| compound | space group | functional | formation energy [eV atom⁻¹] | observed |
|---|---|---|---|---|
| AuNa2KH5 | I4/mcm | r2SCAN meta-GGA | -0.15 | - |
| magnesium chloride | Pbcn | vdW-DF-cx | -2.02 | MgCl2 (R-3m): formation enthalpy -2.2156 eV/atom (298.15 K) |
| iron(II) perrhenate | C2/m | r2SCAN+U+rVV10 | -1.77 | - |
| TbCuO2 | R-3m | r2SCAN meta-GGA | -2.59 | - |
| perovskite-type Rh3CeB | - | r2SCAN meta-GGA | -0.80 | - |
| InOF | F-43m | r2SCAN meta-GGA | -2.18 | - |
| HfO2 | C2/m | r2SCAN meta-GGA | -3.62 | HfO2 (phase not stated): formation enthalpy -3.924 eV/atom (298 K) |
| HfF4 | Cmcm | DFT (PBE) | -3.67 | HfF4 (C2/c): formation enthalpy -1932 kJ/mol |
| LaThAl2 | I-4m2 | r2SCAN meta-GGA | -0.38 | - |
| MgSO3·5H2O | P1 | r2SCAN meta-GGA | -1.28 | - |
| VP2O7 | Fdd2 | DFT (PBE) | -2.18 | - |
| Ca4PtAu2Pb | I4/mmm | r2SCAN meta-GGA | -0.76 | - |